Relaxed structures from a DFT study of interstitial H near the interface of Al2O3 on In-terminated InAs(001)

They can include metastable forms and reference structures, such as a clean host or a free molecule. Learned potentials proposed many of the starting structures, and made any amorphous part.

A periodic cell (Al62As40H3In48O104, charge +1), relaxed in r2SCAN:
257
Lattice="12.2171 0 0 0 12.2171 0 -0.1269 -0.2775 28.9809" pbc="T T T"
In 3.226 5.562 0.014
In 2.709 0.173 0.32
In 8.994 6.142 0.536
In 6.328 8.744 0.488
In 12.014 8.96 0.506
In 9.392 11.702 0.732
In 6.034 3.297 0.87
As 1.415 4.205 1.459
As 4.476 7.328 1.659
As 1.488 10.568 1.777
As 10.781 1.345 1.896
As 4.432 1.486 1.872
As 7.425 10.592 1.99
As 10.657 7.396 2.09
As 7.675 4.655 2.248
In 3.027 8.965 3.229
In 0.089 5.784 3.269
In 2.867 2.992 3.354
In 9.06 9.02 3.425
In 9.21 2.876 3.45
In 0.046 12.042 3.462
In 5.937 12.149 3.458
In 5.911 6.075 3.551
As 1.523 7.43 4.801
As 7.577 1.393 4.908
As 4.418 4.438 4.948
As 10.742 4.409 4.92
As 4.47 10.493 4.872
As 10.64 10.535 4.91
As 1.497 1.408 4.954
As 7.537 7.554 4.985
In 6.029 2.924 6.428
In 9.119 5.95 6.378
In 12.176 8.938 6.365
In 3.004 12.049 6.432
In 9.099 12.057 6.441
In 12.168 2.878 6.502
In 2.968 6 6.495
In 6.033 9.077 6.491
As 4.536 1.357 7.948
As 7.579 4.45 7.918
As 10.631 7.453 7.929
As 1.449 10.514 7.898
As 10.597 1.376 7.974
As 1.454 4.433 7.996
As 4.55 7.499 7.986
As 7.568 10.581 8.006
In 3.031 9.075 9.448
In 12.137 12.031 9.439
In 2.997 2.884 9.473
In 9.069 2.926 9.479
In 6.069 5.94 9.509
In 12.09 5.904 9.514
In 9.097 8.982 9.464
In 6.054 12.112 9.552
As 1.508 7.467 10.851
As 1.426 1.363 10.97
As 4.547 4.36 11
As 7.596 7.463 11.026
As 10.626 10.524 10.963
As 4.494 10.599 11.042
As 7.569 1.454 11.059
As 10.574 4.376 11.087
In 2.972 5.938 12.4
In 0.039 8.992 12.363
In 6.029 9.001 12.51
In 9.121 12.085 12.483
In 2.969 -0.048 12.566
In 12.111 2.796 12.578
In 9.111 5.976 12.63
In 6.024 2.905 12.667
As 4.393 7.492 13.917
As 10.84 7.496 13.905
As 7.5 10.652 13.937
As 1.45 4.419 13.966
As 1.417 10.564 13.972
As 10.664 1.215 14.192
As 4.464 1.381 14.222
As 7.475 4.527 14.207
In 9.213 9.146 15.159
In 8.788 2.586 15.377
In 3.19 3.281 15.527
In 0.011 5.931 15.522
In 2.934 9.13 15.522
In 5.737 5.993 15.644
H 8.234 7.705 15.639
In 12.013 11.66 15.724
In 5.896 11.871 15.717
O 7.209 1.323 16.002
O 4.739 10.081 16.118
O 11.002 9.892 16.259
O 4.012 5.004 16.51
O 10.879 5.101 16.733
O 6.385 7.534 16.933
O 1.387 6.701 16.984
O 3.773 7.697 17.137
O 1.187 0.063 17.218
Al 5.165 8.756 17.213
O 2.384 2.605 17.335
O 8.3 9.802 17.263
O 8.934 2.665 17.424
O 1.742 9.62 17.473
Al 3.032 6.094 17.578
O 9.746 7.719 17.587
Al 7.956 8.06 17.579
Al 9.794 5.941 17.727
Al 7.258 1.355 17.771
O 11.457 1.772 17.793
O 8.143 5.335 17.81
Al 10.738 9.188 17.849
O 6.007 0.074 17.935
Al 0.926 1.672 17.923
Al 1.327 8.065 18.122
O 8.655 0.458 18.447
Al 1.853 11.135 18.382
Al 8.665 10.95 18.525
Al 8.209 3.78 18.568
O 5.707 9.62 18.605
Al 9.978 1.75 18.709
O 6.716 2.79 18.729
O 10.427 10.661 18.794
O 2.607 4.867 18.947
O 11.998 8.454 18.913
O 3.421 11.466 18.928
Al 2.933 3.129 18.954
Al 5.099 11.232 18.986
O 2.421 7.348 19.304
O 7.572 7.706 19.314
O 5.505 5.131 19.427
O 10.022 5.882 19.47
O 1.595 2.116 19.59
O 9.198 3.044 19.863
Al 6.375 6.507 19.884
O 0.777 11.527 19.872
Al 5.787 3.543 20.039
O 8.034 10.227 19.959
O 4.225 2.637 20.082
Al 11.185 11.514 20.143
Al 6.571 9.159 20.191
O 10.607 0.939 20.308
O 0.232 6.181 20.34
Al 1.945 5.698 20.413
O 5.269 7.824 20.354
O 11.545 3.392 20.483
Al 11.131 5.04 20.524
Al 3.558 7.914 20.53
Al 11.639 7.824 20.565
Al 9.065 6.618 20.82
O 5.546 10.786 20.76
Al 0.837 2.796 21.026
O 9.895 8.163 20.951
O 7.464 6.074 21.233
O 2.974 9.417 21.231
Al 1.529 -0.055 21.403
Al 10.089 2.4 21.36
Al 8.931 9.732 21.428
O 3.099 6.513 21.494
O 10.607 10.54 21.516
O 3.287 0.087 21.617
O 5.923 1.077 21.645
Al 4.224 1.642 21.63
O 6.688 3.584 21.568
O 1.724 4.227 21.563
O 10.116 5.529 21.863
O 7.353 8.808 21.931
Al 4.082 10.656 21.907
O 0.292 8.284 21.971
O 0.822 1.405 22.1
Al 6.597 11.721 22.225
O 8.766 1.677 22.348
O 8.28 11.154 22.362
Al 1.66 9.34 22.508
O 0.845 10.94 22.458
Al 7.069 2.17 22.58
Al 7.091 5.152 22.701
O 3.837 2.695 22.933
O 10.972 2.989 22.934
O 5.289 5.171 22.994
Al 4.043 6.412 22.951
Al 11.42 10.777 23.086
O 4.829 7.921 23.184
O 5.356 10.925 23.162
Al 1.512 4.581 23.339
Al 8.979 0.202 23.448
O 0.139 5.614 23.409
Al 6.543 8.162 23.382
O 10.849 0.225 23.503
O 8.466 4.347 23.503
Al 12.063 1.706 23.639
Al 10.446 4.954 23.567
O 3.002 10.393 23.598
O 7.147 0.565 23.77
Al 0.023 7.43 23.784
O 1.785 8.229 23.84
Al 4.796 3.735 23.905
O 2.857 5.57 24.029
O 7.241 6.625 23.965
O 6.351 2.846 24.174
O 11.479 9.4 24.182
O 1.079 3.141 24.257
O 10.475 6.732 24.278
Al 4.255 11.303 24.431
O 4.502 0.681 25.04
O 6.582 9.087 24.972
O 8.932 11.377 24.982
Al 8.331 3.624 25.095
Al 2.662 9.175 25.068
O 0.621 0.908 25.241
Al 6.47 1.269 25.278
O 10.065 4.132 25.337
O 4.507 4.5 25.548
Al 7.5 10.472 25.545
Al 3.424 5.947 25.706
O 0.373 7.532 25.683
Al 7.329 6.395 25.751
O 3.561 7.752 25.785
O 4.211 10.156 25.777
O 8.188 1.997 25.872
Al 1.319 2.469 25.858
Al 11.973 9.292 25.895
Al 10.459 6.899 26.004
O 1.424 10.159 26.012
O 7.259 4.614 26.154
Al 5.207 8.426 26.156
O 6.458 11.744 26.24
Al 0.677 11.793 26.421
O 5.838 6.847 26.522
O 8.757 7.096 26.489
O 11.37 10.947 26.467
Al 4.087 1.372 26.611
Al 9.684 11.205 26.586
O 5.64 2.23 26.694
O 2.766 2.375 26.73
Al 5.667 4.058 26.783
Al 10.917 4.035 26.852
O 10.747 8.428 26.93
O 8.443 9.956 26.941
O 0.204 3.149 27.012
O 2.293 5.627 27.024
O 11.397 5.717 27.058
Al 0.764 6.582 27.135
Al 5.114 10.963 27.107
Al 8.788 1.829 27.549
O 4.065 -0.029 27.744
Al 9.122 8.55 27.744
O 5.517 9.383 27.712
O 9.366 0.202 27.789
H 6.622 1.793 27.874
O 0.978 0.37 28.004
O 10.101 2.893 27.953
H 9.058 4.989 28.074
O 4.997 4.308 28.407
O 7.318 1.953 28.567
O 1.02 7.478 28.569
In 12.043 2.099 28.836
O 8.045 7.735 28.934
O 10.087 9.681 28.975

A periodic cell (Al62As40H3In48O104, net moment 1 μB), relaxed in r2SCAN:
257
Lattice="12.2171 0 0 0 12.2171 0 -0.1269 -0.2775 28.9809" pbc="T T T"
In 3.271 5.444 0.004
O 10.154 9.982 0.047
In 2.688 0.194 0.324
In 6.272 8.663 0.445
H 6.199 11.873 0.356
In 11.972 8.98 0.506
In 6.136 3.051 0.632
In 8.961 6.111 0.557
In 9.336 11.802 0.659
As 1.369 4.195 1.426
As 6.966 11.031 1.386
As 4.441 7.285 1.663
As 1.468 10.572 1.771
As 10.768 1.331 1.926
As 4.347 1.568 1.869
As 10.667 7.356 2.073
As 7.556 4.589 2.154
In 3.01 8.963 3.201
In 2.817 3.054 3.347
In 0.095 5.771 3.251
In 9.08 9.035 3.329
In 5.838 0.01 3.432
In 9.154 2.914 3.369
In 5.915 6.041 3.528
In 0.052 12.04 3.471
As 1.519 7.426 4.795
As 4.48 10.481 4.847
As 7.575 1.378 4.869
As 10.718 4.395 4.888
As 7.543 7.559 4.932
As 10.641 10.526 4.904
As 1.5 1.419 4.953
As 4.407 4.44 4.956
In 9.11 5.951 6.338
In 6.028 2.905 6.4
In 12.176 8.935 6.356
In 3.01 12.043 6.409
In 9.093 12.048 6.414
In 12.144 2.875 6.479
In 2.965 6.004 6.493
In 6.047 9.057 6.46
As 4.533 1.352 7.941
As 7.574 4.444 7.898
As 10.619 7.446 7.914
As 1.455 10.514 7.894
As 10.581 1.371 7.964
As 1.437 4.43 7.984
As 4.55 7.506 7.981
As 7.56 10.576 7.992
In 9.092 8.98 9.447
In 3.035 9.079 9.444
In 12.133 12.032 9.421
In 2.986 2.882 9.454
In 9.058 2.924 9.466
In 6.066 5.933 9.488
In 12.079 5.903 9.5
In 6.05 12.107 9.541
As 1.503 7.466 10.843
As 1.42 1.362 10.966
As 4.539 4.358 10.99
As 7.59 7.459 11.017
As 10.622 10.523 10.953
As 4.494 10.6 11.047
As 7.564 1.451 11.057
As 10.566 4.374 11.082
In 2.965 5.936 12.391
In 0.035 8.992 12.355
In 6.03 8.998 12.506
In 9.117 12.081 12.476
In 2.964 -0.047 12.563
In 12.105 2.797 12.572
In 9.105 5.976 12.622
In 6.016 2.905 12.659
As 4.388 7.489 13.913
As 10.836 7.496 13.901
As 7.498 10.65 13.94
As 1.445 4.42 13.967
As 1.413 10.563 13.973
As 10.658 1.214 14.191
As 4.456 1.384 14.226
As 7.467 4.527 14.206
In 9.214 9.145 15.16
In 8.782 2.586 15.376
In 3.185 3.286 15.534
In 0.01 5.937 15.524
In 2.933 9.128 15.521
In 5.73 5.996 15.645
H 8.242 7.701 15.646
In 12.01 11.662 15.726
In 5.89 11.873 15.718
O 7.204 1.323 16.005
O 4.738 10.082 16.116
O 11.003 9.892 16.264
O 4.007 5.008 16.52
O 10.887 5.107 16.743
O 6.385 7.54 16.929
O 1.386 6.708 16.987
O 3.774 7.7 17.137
O 1.18 0.067 17.225
Al 5.165 8.761 17.215
O 2.38 2.608 17.342
O 8.308 9.8 17.266
O 8.929 2.665 17.425
O 1.742 9.624 17.477
Al 3.03 6.101 17.591
O 9.747 7.717 17.596
Al 7.956 8.057 17.583
Al 9.796 5.94 17.736
Al 7.256 1.357 17.774
O 11.453 1.78 17.793
O 8.145 5.334 17.806
O 6.007 0.075 17.939
Al 0.921 1.677 17.932
Al 10.733 9.19 17.854
Al 1.324 8.07 18.127
O 8.655 0.459 18.447
Al 1.85 11.139 18.387
Al 8.665 10.951 18.528
Al 8.205 3.781 18.571
O 5.706 9.626 18.605
Al 9.977 1.752 18.712
O 6.713 2.79 18.731
O 10.427 10.664 18.8
O 11.996 8.458 18.915
O 3.42 11.475 18.92
Al 2.929 3.131 18.963
O 2.603 4.87 18.956
Al 5.097 11.236 18.995
O 2.424 7.35 19.303
O 7.566 7.704 19.315
O 5.508 5.129 19.431
O 10.013 5.878 19.48
O 1.587 2.124 19.598
O 9.194 3.042 19.863
Al 6.371 6.508 19.897
O 0.777 11.528 19.879
Al 5.787 3.542 20.048
O 8.032 10.225 19.956
O 4.224 2.638 20.084
Al 6.566 9.163 20.195
Al 11.185 11.515 20.153
O 10.608 0.94 20.309
O 0.228 6.186 20.339
Al 1.938 5.698 20.424
O 5.264 7.826 20.351
O 11.54 3.398 20.477
Al 11.128 5.045 20.538
Al 3.554 7.916 20.538
Al 11.636 7.829 20.568
Al 9.061 6.622 20.83
O 5.54 10.785 20.765
O 9.891 8.167 20.95
Al 0.826 2.799 21.039
O 7.46 6.075 21.243
O 2.97 9.422 21.23
Al 1.529 -0.055 21.413
Al 10.086 2.4 21.365
Al 8.925 9.74 21.43
O 3.094 6.515 21.498
O 10.603 10.541 21.525
O 3.287 0.087 21.616
Al 4.221 1.644 21.637
O 6.691 3.584 21.573
O 1.71 4.233 21.572
O 5.92 1.084 21.653
O 10.114 5.54 21.875
O 7.354 8.809 21.929
Al 4.08 10.655 21.926
O 0.294 8.29 21.967
O 0.824 1.404 22.105
Al 6.593 11.737 22.245
O 8.763 1.68 22.348
O 8.273 11.169 22.351
Al 1.658 9.345 22.511
O 0.839 10.942 22.466
Al 7.067 2.175 22.601
Al 7.088 5.148 22.714
O 3.827 2.705 22.927
O 10.981 2.981 22.925
O 5.281 5.171 22.992
Al 4.036 6.413 22.96
Al 11.415 10.773 23.1
O 4.831 7.923 23.169
O 5.357 10.931 23.172
Al 1.499 4.589 23.353
O 0.126 5.624 23.415
Al 6.545 8.158 23.38
Al 8.972 0.207 23.45
O 10.845 0.223 23.51
O 8.47 4.344 23.511
Al 12.066 1.705 23.649
Al 10.436 4.975 23.587
O 3.009 10.401 23.591
O 7.148 0.582 23.787
Al 0.012 7.443 23.799
O 1.781 8.237 23.843
Al 4.792 3.732 23.91
O 2.844 5.577 24.034
O 7.241 6.622 23.965
O 6.348 2.858 24.176
O 11.481 9.384 24.183
O 1.077 3.145 24.267
O 10.463 6.743 24.299
Al 4.26 11.316 24.447
O 4.486 0.696 25.043
O 6.586 9.08 24.962
O 8.926 11.353 24.957
Al 8.344 3.624 25.113
Al 2.667 9.182 25.068
O 0.631 0.906 25.236
Al 6.489 1.284 25.332
O 10.077 4.146 25.331
O 4.503 4.508 25.54
Al 7.493 10.465 25.551
Al 3.419 5.946 25.715
O 0.362 7.53 25.688
Al 7.33 6.401 25.757
O 3.557 7.748 25.765
O 4.207 10.155 25.773
O 8.186 2.007 25.892
Al 1.322 2.468 25.871
Al 11.98 9.283 25.906
Al 10.453 6.913 26.031
O 1.431 10.157 26.007
O 7.266 4.624 26.149
Al 5.2 8.424 26.132
O 6.441 11.728 26.227
O 11.381 10.932 26.432
Al 0.682 11.788 26.415
O 5.831 6.846 26.51
O 8.746 7.12 26.502
Al 9.701 11.213 26.549
Al 4.102 1.385 26.624
O 5.642 2.244 26.701
O 2.767 2.38 26.747
Al 5.674 4.039 26.762
Al 10.916 4.04 26.857
O 8.449 9.977 26.946
O 0.197 3.143 27.013
O 2.294 5.635 27.041
O 10.742 8.442 26.963
O 11.402 5.723 27.069
Al 5.112 10.957 27.131
Al 0.767 6.595 27.154
Al 8.725 1.819 27.612
O 4.025 -0.042 27.728
O 9.503 0.237 27.726
O 5.501 9.347 27.677
Al 9.107 8.575 27.78
O 10.082 2.909 27.935
O 0.951 0.361 28
H 9.064 5.03 28.058
O 5.019 4.288 28.386
O 1.006 7.567 28.534
O 7.536 1.726 28.834
In 11.949 2.053 28.803
O 8.031 7.738 28.968

A periodic cell (Al62As40H3In48O104, net moment 1 μB), relaxed in r2SCAN:
257
Lattice="12.2171 0 0 0 12.2171 0 -0.1269 -0.2775 28.9809" pbc="T T T"
In 3.237 5.541 0.017
In 2.682 0.222 0.318
In 6.33 8.752 0.506
In 12.018 8.985 0.539
In 8.999 6.155 0.56
In 9.402 11.702 0.743
In 6.042 3.308 0.881
As 1.409 4.207 1.456
As 4.469 7.335 1.658
As 1.495 10.593 1.789
As 10.775 1.36 1.895
As 4.438 1.495 1.874
As 7.425 10.603 1.996
As 10.659 7.413 2.111
As 7.673 4.667 2.264
In 3.021 8.972 3.237
In 0.096 5.79 3.282
In 2.864 2.998 3.35
In 9.053 9.03 3.442
In 9.2 2.874 3.46
In 0.033 12.054 3.463
In 5.936 12.163 3.47
In 5.901 6.088 3.555
As 1.515 7.445 4.817
As 7.568 1.402 4.929
As 10.732 4.418 4.925
As 4.468 10.503 4.88
As 10.635 10.547 4.923
As 1.491 1.418 4.956
As 4.407 4.447 4.952
As 7.528 7.56 4.997
In 6.013 2.932 6.435
In 9.112 5.952 6.388
In 12.168 8.949 6.377
In 2.998 12.058 6.436
In 12.161 2.89 6.503
In 2.96 6.01 6.501
In 6.026 9.088 6.5
In 9.095 12.068 6.452
As 7.566 4.455 7.929
As 10.621 7.46 7.94
As 1.442 10.526 7.91
As 4.524 1.365 7.961
As 10.597 1.384 7.985
As 1.449 4.44 8.004
As 4.545 7.505 7.997
As 7.564 10.588 8.018
In 12.134 12.041 9.449
In 2.986 2.889 9.481
In 9.062 2.932 9.482
In 6.059 5.945 9.517
In 12.08 5.909 9.515
In 9.088 8.986 9.471
In 3.024 9.082 9.451
In 6.046 12.118 9.556
As 1.5 7.471 10.857
As 1.419 1.37 10.986
As 4.537 4.364 11.012
As 7.587 7.467 11.037
As 10.618 10.531 10.971
As 4.488 10.603 11.05
As 7.563 1.459 11.066
As 10.567 4.38 11.093
In 2.96 5.941 12.404
In 0.032 8.999 12.363
In 6.019 9.004 12.512
In 9.115 12.091 12.488
In 2.966 -0.044 12.568
In 12.099 2.799 12.582
In 9.103 5.976 12.629
In 6.019 2.909 12.67
As 4.386 7.491 13.924
As 10.835 7.495 13.905
As 7.494 10.652 13.941
As 1.44 4.42 13.973
As 1.414 10.567 13.974
As 10.658 1.217 14.203
As 4.462 1.38 14.229
As 7.471 4.529 14.215
In 9.211 9.145 15.152
In 8.781 2.586 15.378
In 3.185 3.279 15.523
In 0.002 5.933 15.524
In 2.93 9.13 15.515
In 5.731 5.989 15.644
H 8.229 7.708 15.653
In 12.008 11.657 15.72
In 5.891 11.868 15.717
O 7.205 1.322 16.008
O 4.728 10.081 16.129
O 10.999 9.888 16.26
O 4.007 4.999 16.514
O 10.873 5.102 16.74
O 6.374 7.532 16.939
O 1.381 6.696 16.989
O 1.181 0.064 17.221
O 3.762 7.694 17.154
Al 5.153 8.753 17.218
O 2.38 2.605 17.335
O 8.294 9.804 17.263
O 8.931 2.664 17.428
O 1.739 9.62 17.477
Al 3.026 6.087 17.575
O 9.739 7.718 17.592
Al 7.949 8.063 17.572
Al 9.785 5.941 17.73
Al 7.254 1.352 17.774
O 11.456 1.78 17.8
O 8.135 5.333 17.819
Al 10.733 9.185 17.847
O 6.006 0.072 17.942
Al 0.924 1.672 17.923
Al 1.327 8.064 18.122
Al 1.85 11.136 18.381
O 8.653 0.457 18.45
Al 8.66 10.949 18.525
Al 8.204 3.776 18.572
O 5.701 9.619 18.607
Al 9.975 1.75 18.71
O 6.713 2.786 18.732
O 10.422 10.658 18.792
O 2.602 4.866 18.948
O 11.993 8.449 18.908
O 3.417 11.47 18.929
Al 2.93 3.129 18.952
Al 5.094 11.231 18.989
O 2.406 7.348 19.317
O 7.568 7.707 19.31
O 5.499 5.126 19.426
O 10.016 5.88 19.472
O 1.593 2.115 19.59
O 9.195 3.043 19.867
Al 6.373 6.503 19.875
O 0.774 11.524 19.87
Al 5.782 3.54 20.039
O 8.03 10.225 19.958
O 4.222 2.633 20.079
Al 11.182 11.512 20.14
Al 6.567 9.154 20.189
O 10.603 0.935 20.308
O 0.224 6.174 20.337
O 5.265 7.818 20.348
Al 1.938 5.701 20.412
O 11.542 3.387 20.484
Al 11.124 5.033 20.524
Al 3.555 7.909 20.533
Al 11.634 7.817 20.557
Al 9.06 6.614 20.822
O 5.542 10.782 20.762
Al 0.836 2.796 21.026
O 9.89 8.157 20.952
O 7.457 6.067 21.228
O 2.973 9.416 21.225
Al 1.527 -0.058 21.4
Al 10.085 2.394 21.362
Al 8.928 9.728 21.426
O 3.097 6.506 21.495
O 10.603 10.535 21.51
O 3.284 0.083 21.616
O 5.919 1.073 21.644
Al 4.221 1.638 21.628
O 6.683 3.579 21.566
O 1.721 4.227 21.56
O 10.108 5.521 21.863
O 7.35 8.802 21.928
Al 4.078 10.651 21.913
O 0.292 8.282 21.956
O 0.817 1.401 22.093
Al 6.594 11.718 22.226
O 8.761 1.669 22.345
O 8.277 11.148 22.362
Al 1.655 9.336 22.496
O 0.842 10.936 22.455
Al 7.065 2.166 22.581
Al 7.084 5.145 22.698
O 3.829 2.694 22.925
O 10.965 2.983 22.934
O 5.283 5.164 22.994
Al 4.038 6.408 22.953
Al 11.416 10.771 23.08
O 4.826 7.919 23.169
O 5.356 10.919 23.164
Al 1.511 4.583 23.338
O 0.136 5.614 23.401
Al 6.539 8.157 23.379
Al 8.974 0.195 23.451
O 10.842 0.217 23.495
O 8.457 4.335 23.5
Al 12.06 1.701 23.634
Al 10.445 4.951 23.567
O 3.004 10.39 23.591
O 7.144 0.56 23.768
Al 0.019 7.43 23.781
O 1.787 8.222 23.823
Al 4.787 3.728 23.906
O 2.856 5.567 24.032
O 7.237 6.618 23.956
O 6.339 2.836 24.168
O 1.078 3.139 24.243
O 11.477 9.385 24.162
O 10.468 6.726 24.27
Al 4.255 11.297 24.435
O 4.496 0.679 25.032
O 6.574 9.08 24.967
O 8.925 11.368 24.982
Al 8.334 3.62 25.096
Al 2.653 9.168 25.058
O 0.619 0.905 25.213
Al 6.465 1.263 25.276
O 10.064 4.137 25.331
O 4.502 4.489 25.547
Al 7.49 10.465 25.544
Al 3.429 5.946 25.713
Al 7.315 6.385 25.743
O 0.375 7.533 25.67
Al 1.317 2.465 25.844
O 3.554 7.753 25.774
O 4.203 10.153 25.779
O 8.188 1.992 25.865
Al 11.962 9.284 25.882
Al 10.44 6.89 25.997
O 1.413 10.154 25.983
O 7.255 4.606 26.146
Al 5.198 8.424 26.156
O 6.446 11.736 26.232
O 11.359 10.943 26.434
Al 0.668 11.785 26.39
O 5.813 6.83 26.494
O 8.739 7.082 26.483
Al 4.085 1.364 26.609
Al 9.675 11.191 26.593
O 5.64 2.22 26.689
O 2.768 2.373 26.71
Al 5.667 4.044 26.779
Al 10.919 4.035 26.849
O 10.722 8.428 26.892
O 8.425 9.947 26.939
O 0.205 3.153 26.989
O 2.291 5.638 27.026
O 11.394 5.72 27.047
Al 0.759 6.593 27.131
Al 5.108 10.956 27.114
Al 8.79 1.825 27.547
O 4.066 -0.03 27.745
Al 9.117 8.548 27.741
O 5.517 9.373 27.709
O 9.354 0.194 27.787
H 6.623 1.792 27.881
O 10.102 2.889 27.938
O 0.972 0.357 27.958
H 9.08 4.999 28.1
O 5.012 4.304 28.401
O 0.996 7.523 28.544
O 7.321 1.963 28.566
In 12.07 2.09 28.827
O 8.042 7.738 28.93
O 10.094 9.691 28.946
